Simulation summary

Crystal  System  Functional  Remark  Vertical CTL (+1 → +2) referenced to the VBM of a-InGa3Zn2O8 [eV]  Relaxation energy after the vertical transition from charge +1 to +2 [eV]  1D configuration coordinate offset ΔQ, charge states +2/+1 [amu^½ Å]
an O vacancy near the interface of amorphous Al2O3 on amorphous InGa3Zn2O8  2.8 Å into the amorphous InGa3Zn2O8 from interface 2, at a site bonded to 3 Ga + 1 Zn  HSE06  one site in one model; one charge is only metastable; a lower structure may be missing; this method missed its lab check; includes rebonding  1.54  2.54  25.8